Calculations on Ba6Ni5O15 (R32) (temperature: 300, mass of: Ba, mass: 87.6) with Boltzmann equation in r2SCAN+U, with Ba's mass set to 87.6 yield a mean phonon Γ/ω at 300 K (r2SCAN+U BTE, atomic mass of one species altered) of 6.17 %, a fraction of κ_L due to wave-like tunneling at 300 K from the r2SCAN+U Boltzmann transport equation with one element's atomic mass altered of 23.07 %, a four-phonon scattering fraction for heat-carrying phonons at 300 K (BTE, r2SCAN+U, one element's mass changed) of 9.0 % and a mean free path above which phonons carry half of the heat at 300 K (Boltzmann transport equation, r²SCAN+U, altered mass for one element) of 28.1 nm.

With Boltzmann equation in r2SCAN+U, with Mo's mass set to 183.8, we obtain for WMo(BO3)2 (R-3) (temperature: 300, grain: 20, mass of: Mo, mass: 183.8) a mean phonon Γ/ω at 300 K (r2SCAN+U BTE, atomic mass of one species altered) of 0.56 %, a fraction of κ_L due to wave-like tunneling at 300 K from the r2SCAN+U Boltzmann transport equation with one element's atomic mass altered of 0.68 %, a four-phonon scattering fraction for heat-carrying phonons at 300 K (BTE, r2SCAN+U, one element's mass changed) of 2.9 % and a mean free path above which phonons carry half of the heat at 300 K (Boltzmann transport equation, r²SCAN+U, altered mass for one element) of 101.9 nm.

Calculations on orthorhombic Cr1 O4 W1 (Cmmm) (temperature: 300, mass of: Cr, mass: 184.0) with Boltzmann equation in r2SCAN+U, with Cr's mass set to 184 yield a mean phonon Γ/ω at 300 K (r2SCAN+U BTE, atomic mass of one species altered) of 0.95 %, a fraction of κ_L due to wave-like tunneling at 300 K from the r2SCAN+U Boltzmann transport equation with one element's atomic mass altered of 0.46 %, a four-phonon scattering fraction for heat-carrying phonons at 300 K (BTE, r2SCAN+U, one element's mass changed) of 3.2 % and a mean free path above which phonons carry half of the heat at 300 K (Boltzmann transport equation, r²SCAN+U, altered mass for one element) of 82.2 nm.

With Boltzmann equation in r2SCAN+U, with Cl's mass set to 19, we obtain for monoclinic Cl1 Li2 O2 V1 (C2/m) (temperature: 300, mass of: Cl, mass: 19.0) a mean phonon Γ/ω at 300 K (r2SCAN+U BTE, atomic mass of one species altered) of 5.26 %, a fraction of κ_L due to wave-like tunneling at 300 K from the r2SCAN+U Boltzmann transport equation with one element's atomic mass altered of 14.01 %, a four-phonon scattering fraction for heat-carrying phonons at 300 K (BTE, r2SCAN+U, one element's mass changed) of 13.6 % and a mean free path above which phonons carry half of the heat at 300 K (Boltzmann transport equation, r²SCAN+U, altered mass for one element) of 4.5 nm.

With Boltzmann equation in r2SCAN+U, with Mg's mass set to 58.7, we obtain for tetragonal F6 Fe1 Mg2 (P42/mnm) (temperature: 300, mass of: Mg, mass: 58.7) a mean phonon Γ/ω at 300 K (r2SCAN+U BTE, atomic mass of one species altered) of 1.78 %, a fraction of κ_L due to wave-like tunneling at 300 K from the r2SCAN+U Boltzmann transport equation with one element's atomic mass altered of 6.78 %, a four-phonon scattering fraction for heat-carrying phonons at 300 K (BTE, r2SCAN+U, one element's mass changed) of 7.7 % and a mean free path above which phonons carry half of the heat at 300 K (Boltzmann transport equation, r²SCAN+U, altered mass for one element) of 21.0 nm.

Calculations on GeV2O4 (Fd-3m) (temperature: 300, mass of: Ge, mass: 28.1) with Boltzmann equation in r2SCAN+U, with Ge's mass set to 28.1 yield a mean phonon Γ/ω at 300 K (r2SCAN+U BTE, atomic mass of one species altered) of 0.64 %, a fraction of κ_L due to wave-like tunneling at 300 K from the r2SCAN+U Boltzmann transport equation with one element's atomic mass altered of 1.40 %, a four-phonon scattering fraction for heat-carrying phonons at 300 K (BTE, r2SCAN+U, one element's mass changed) of 2.7 % and a mean free path above which phonons carry half of the heat at 300 K (Boltzmann transport equation, r²SCAN+U, altered mass for one element) of 146.3 nm.

Calculations on AlMoO3 (R3c) (temperature: 300, mass of: Al, mass: 96.0) with Boltzmann equation in r2SCAN+U, with Al's mass set to 96 yield a mean phonon Γ/ω at 300 K (r2SCAN+U BTE, atomic mass of one species altered) of 1.62 %, a fraction of κ_L due to wave-like tunneling at 300 K from the r2SCAN+U Boltzmann transport equation with one element's atomic mass altered of 2.96 %, a four-phonon scattering fraction for heat-carrying phonons at 300 K (BTE, r2SCAN+U, one element's mass changed) of 6.4 % and a mean free path above which phonons carry half of the heat at 300 K (Boltzmann transport equation, r²SCAN+U, altered mass for one element) of 58.3 nm.

With Boltzmann equation in r2SCAN+U, with Sr's mass set to 24.3, we obtain for tetragonal O9 Sr1 V4 (P4/n) (temperature: 300, mass of: Sr, mass: 24.3) a mean phonon Γ/ω at 300 K (r2SCAN+U BTE, atomic mass of one species altered) of 1.17 %, a fraction of κ_L due to wave-like tunneling at 300 K from the r2SCAN+U Boltzmann transport equation with one element's atomic mass altered of 6.63 %, a four-phonon scattering fraction for heat-carrying phonons at 300 K (BTE, r2SCAN+U, one element's mass changed) of 7.5 % and a mean free path above which phonons carry half of the heat at 300 K (Boltzmann transport equation, r²SCAN+U, altered mass for one element) of 45.2 nm.

With Boltzmann equation in r2SCAN+U, with Na's mass set to 39.1, we obtain for K3NaNi2O4 (C2/m) (temperature: 300, mass of: Na, mass: 39.1) a mean phonon Γ/ω at 300 K (r2SCAN+U BTE, atomic mass of one species altered) of 13.21 %.

With Boltzmann equation in r2SCAN+U, with Mg's mass set to 57, we obtain for tetragonal F6 Mg1 Mn1 Ni1 (P42nm) (temperature: 300, mass of: Mg, mass: 57.0) a mean phonon Γ/ω at 300 K (r2SCAN+U BTE, atomic mass of one species altered) of 1.95 %, a fraction of κ_L due to wave-like tunneling at 300 K from the r2SCAN+U Boltzmann transport equation with one element's atomic mass altered of 7.19 %, a four-phonon scattering fraction for heat-carrying phonons at 300 K (BTE, r2SCAN+U, one element's mass changed) of 9.3 % and a mean free path above which phonons carry half of the heat at 300 K (Boltzmann transport equation, r²SCAN+U, altered mass for one element) of 19.6 nm.